AM05 run on CuMoF6 [R-3] finished: net magnetization = 0.12 Bohr magnetons per atom
DFT (PBEsol) run on tetragonal Ga2PdCo2IrMn2 [P-4m2], +2.4% equibiaxial strain in (001), other strain components zero finished: net magnetization = 1.14 Bohr magnetons per atom
DFT (PBEsol) run on trigonal intermetallic Rh2Ni [P-3m1] finished: net magnetization = 0.18 Bohr magnetons per atom
HSE06 hybrid DFT run on CoPd7 [Fm-3m], on the lattice of CoFe7 finished: net magnetization = 0.64 Bohr magnetons per atom
HSE06 hybrid DFT run on tetragonal intermetallic Ni8Zn [I4/mmm], +2% axial strain along [110] at fixed cross-section finished: net magnetization = 0.61 Bohr magnetons per atom
PBEsol+SOC run on trigonal intermetallic RuCo4Ni5 [P3m1] finished: net magnetization = 0.89 Bohr magnetons per atom
SCAN+rVV10 run on tetragonal intermetallic RuNi2Pt2Pd [P4/mmm], (001) biaxial strain, ε = -2% finished: net magnetization = 0.37 Bohr magnetons per atom
DFT-LDA run on Cs2MnF6 [P-3m1], +2% biaxial strain in the (0001) plane finished: net magnetization = 0.33 Bohr magnetons per atom
r2SCAN meta-GGA run on tetragonal intermetallic HfCrPt6 [P4/mmm] finished: net magnetization = 0.41 Bohr magnetons per atom
PBEsol+U run on tetragonal rubidium vanadium fluoride (Rb2VF4) [I4/mmm], 120° spin spiral finished: net magnetization = 0.00 Bohr magnetons per atom
HSE06 hybrid DFT run on orthorhombic titanium chromium niobium oxide (TiCr2NbO8) [C222] finished: net magnetization = 0.42 Bohr magnetons per atom
SCAN+rVV10 run on Mo3Co4Sn2 [P-3m1], +2.25% shear strain between [1-100] and [0001] finished: net magnetization = 0.75 Bohr magnetons per atom